Compound	Space group	Case	Functional	Result
monoclinic gallium(III) selenide	C2/m	2D slab, 1-layer	r2SCAN meta-GGA	mean electron mass 0.21 electron masses
cubic Si₄Sn₃Ge	P4̄3m	-	LAK	density of states within about 0.4 eV of the Fermi level 0.007 states/eV per atom